When a 2D sheet of Ga3TeSeS in Cm (1 layer) is calculated with rVV10 (remark: doubtful), the electron affinity (EA) is 4.18 eV.
When the (10-10) facet of Cd3SSeTe in P63mc (3.8 Å film) is calculated with HSE06 hybrid DFT, the electron affinity (EA) is 3.44 eV.
We ran HSE06 hybrid DFT on the (010) facet of CsPdBr3 in C2/m (21.4 Å film) and found that its electron affinity (EA) is 4.36 eV.
We ran TASK on the (001) facet of MgNb2S4 in Pnnm (5.0 Å film) and found that its electron affinity (EA) is 4.21 eV.